Within ωB97X-D3(BJ), the transition state of the gas-phase protolysis MoH(CH3O)Cp2 + CH3OH → Mo(CH3O)2Cp2 + H2 (singlet path) is found to have a breaking Mo–H bond length of 1.88 Å, a Mayer bond order of the scissile molybdenum–hydrogen bond of 0.50, a breaking H–O bond length of 1.25 Å, a Mayer bond order of the scissile hydrogen–oxygen bond of 0.38, a Mo-O distance (forming bond) of 2.09 Å and a MBO of the forming Mo–O bond of 0.45.
the gas-phase ligand exchange MoH2(EtCp)2 + Al(CH3)3 → MoH(EtCp)2(CH3) + AlH(CH3)2 was studied in ωB97X-D3(BJ), where its Mo–H bond distance (reacting bond, first reactant) equals 1.67 Å, its MBO(Mo–H) for the reacting bond in the first reactant equals 0.84, its q_Hirshfeld(Mo) in the first reactant equals 0.35 e, its separation between the Al and C atoms of the second reactant's reacting bond equals 1.96 Å, its Mayer bond order of the reacting Al-C bond in the second reactant equals 1.05 and its Hirshfeld charge of the aluminum atom in the second reactant equals 0.59 e.